Compound; Symmetry; Functional; Remark; Result
Er3NiGaS7; P6_3; r2SCAN meta-GGA; -; Curie–Weiss temperature excluding 4f moments -124 K
SmCo3B2; P6/mmm; r2SCAN meta-GGA; The state that began with all its spins parallel has moments of quite other sizes, and lies 20 meV per spin above this order in r2SCAN, which is far less than in the model. So its spins don't follow the model, and none of these values can be relied on; Curie–Weiss temperature excluding 4f moments -18 K
DyFeC2; Amm2; r2SCAN meta-GGA; With all its spins parallel, the crystal lies 20 meV per spin above this order in r2SCAN, which is far more than in the model. So its spins don't follow the model, and none of these values can be relied on; Curie–Weiss temperature excluding 4f moments 226 K
NdVGe3; P63/mmc; r2SCAN meta-GGA; -; "Curie–Weiss temperature excluding 4f moments -339 K; lowest spin-wave speed c_min 110 km/s"